Cd1 Mg1 S2 (P3m1, trigonal) by HSE06@PBE → calculated Eg^dir 2.910 eV
Mg4 Se3 Te1 (Cm, monoclinic), (010) slab, 10.7-Å-thick slab by HSE06 → calculated Eg^dir 3.351 eV